Calculated properties

NdPt3 [Pm-3m] / LDA / modulus of rigidity 76 GPa / Young's modulus 201 GPa